Simulation summary

C10H8N4S (space group P3221) / r²SCAN+rVV10 / hole mass (in the ab plane) 22 m_e / hole mass (along c) 27 m_e
As2 Cu1 Er1 (space group P4/nmm) / DFT-r2SCAN / density 8.66 g/cm³
NdMgSi2 (space group I41/amd) / DFT-r2SCAN / interband ε2 (0.5 eV) 57 / interband ε2 (0.75 eV) 33 / interband ε2 (1 eV) 28 / interband ε2 (1.25 eV) 27 / interband ε2 (1.5 eV) 23 / interband ε2 (2 eV) 21
BaCr(AsO4)2 (space group C2/m) / r²SCAN+U / mean Bader basin volume (Ba) 25.1 Å³ / mean Bader basin volume (Cr) 6.7 Å³ / mean Bader basin volume (As) 7.9 Å³ / mean Bader basin volume (O) 15.1 Å³